Calculated properties

ThFeGe₂ (P2₁/m, no. 11) by r2SCAN => compression modulus 106 GPa
Bi4Se3S3 (Pmc21) by r²SCAN+D4 => compression modulus 33 GPa
CuNi₂Te₂ (Pmm2, no. 25) by r2SCAN => average volume per atom 17.7 Å^3/atom
BaPtTeO₆ (P312, no. 149) by the study of doping limits (r²SCAN, against HSE06's band edges) => n-type doping limit below the CBM 0.53 eV, p-type Fermi-level pinning energy above the valence-band maximum 1.04 eV
Ti4GaAs (P-6m2), interstitial O by r2SCAN => single-atom oxygen binding energy in the host 3.25 eV, partial atomic volume of a single added O atom 14.5 Å3, M_tot(host cell + one O atom) − M_tot(host cell) 1.15 μ_B
Ti₃Cu₂ZnAl₆ (P4/mmm, no. 123) by r²SCAN+rVV10 => average volume per atom 14.6 Å^3/atom
HgZnIn2Ga2Sn2As2P6 (P1) by r²SCAN+rVV10 => calculated density 5.26 g/cm^3, energy above the convex hull of competing phases 27 meV atom⁻¹, cohesive energy 3.27 eV per atom
Ba₂LuInTe₅ (Cmc2₁, no. 36) by HSE06 => calculated Eg^dir 1.43 eV, calculated band-gap energy (incl. SOC) 1.15 eV
BaLa₂O₄ (P1, no. 1) by r2SCAN => self-trapped hole (STH) binding energy 0.78 eV, hole polaron level above the VBM 1.65 eV
NaReO4 (I41/a) by r²SCAN+rVV10 => compression modulus 38 GPa
Dy16O23(O2) (P1) by HSE06 (remark: 4f levels left out) => calculated energy band gap 5.46 eV
Y₂WIr₃ (R3̄m, no. 166), (022̄1) face by r2SCAN => vacuum work function 3.74 eV
LiSi₂N₃ (Cc, no. 9) by r2SCAN => average volume per atom 9.5 Å^3/atom
Cd₂In₂Se₅ (R3m, no. 160) by r²SCAN+U+rVV10 => calculated energy band gap 0.19 eV
Li₃Cu₁₂InTi₄Te₁₆ (I4̄3m, no. 217) by r2SCAN => calculated energy band gap 1.08 eV
Hf₂GeSiO₈ (I4̄m2, no. 119) by r2SCAN => ΔEf -3.12 eV per atom
Ag2Mg29GeO32 (Cmmm) by r2SCAN => average volume per atom 9.6 Å^3/atom
MoOs₃Al₂ (P3̄m1, no. 164) by r2SCAN => r.m.s. velocity on the Fermi surface 3.37 10⁵ m/s, Drude plasma frequency for E ∥ a 1.91 eV, plasma frequency ωp along b 1.91 eV, ωp (E ∥ c) 1.89 eV
Ni5Ta4O15 (P-3), (0001) surface, slab: large by the study of adsorption in HSE06 (starting from r²SCAN's structures) => ΔE_ads(OH) at the HSE06 level 1.33 eV
CoRh2 (Immm) by r2SCAN => calculated density 11.08 g/cm^3, energy above the convex hull of competing phases 80 meV atom⁻¹, cohesive energy 5.12 eV per atom, density of states at the Fermi energy 1.12 per eV per atom
TiTa₁₅Pt₁₆Ga₁₆ (I4̄3m, no. 217) by r2SCAN => average volume per atom 18.1 Å^3/atom
PuB2O6 (C2/c) by r²SCAN+rVV10 => rigidity modulus 31 GPa, Young's modulus 78 GPa
Pt₅Si₄ (P2₁/m, no. 11) by LDA => calculated energy band gap 0.00 eV
BaLa5Al2N2 (P4/mmm) by r2SCAN => magnetic moment per atom 0.00 μB per atom
CsBaCaH3S (P4/nmm) by HSEsol => calculated energy band gap 3.62 eV
Co₂GeSe (Pmc2₁, no. 26), (110) face by r2SCAN (remark: on (110), next to Co) => r2SCAN transition-state energy for H₂ dissociation 0.01 eV
antiperovskite Ca₃SnO, (210) face by r2SCAN => surface energy per unit area 1.09 J/m²
Ti2Pt3Al2Ge2 (P3m1) by r2SCAN => average volume per atom 17.5 Å^3/atom
InNbMoO7 (P-3) by G0W0@r²SCAN => calculated Eg (G0W0) 3.93 eV
WIr₂ (Pnma, no. 62) by r2SCAN => r.m.s. velocity on the Fermi surface 4.32 10⁵ m/s, Drude plasma frequency for E ∥ a 3.27 eV, plasma frequency ωp along b 2.60 eV, ωp (E ∥ c) 2.64 eV
Ag₃CuAl₄Si₄S₁₆ (P4̄, no. 81) by HSE06 => ΔEf -0.83 eV per atom
NdTmO₂Te (I4mm, no. 107), H interstitial defect (Hᵢ) by the study of a defect (r²SCAN, against HSE06's band edges) => E_f(defect) at EF = (EV + EC)/2 for the most favorable chemical potentials 1.40 eV, formation energy of interstitial H⁺ with the Fermi level at the valence band maximum 1.04 eV